WMoGe<sub>2</sub> (P-6m2, No. 187), (11-20) facet, 6.3-Å-thick slab by r2SCAN+SOC => work function 4.5 eV
YScAgCu (P4mm), (110) surface, 11.9 Å film by r2SCAN => work function 3.4 eV